Calculated properties

LAK on r2SCAN geometries run on amorphous InGaZnO₄ quenched at 270 K/ps, Ga atom (bonded to 4 O at 1.84 to 1.91 Å), defect-free, quenched sample 5 (remark: such values missed their lab check; a learned potential made the glass) finished: ⁷¹Ga QCC (C_Q) = 18.1 MHz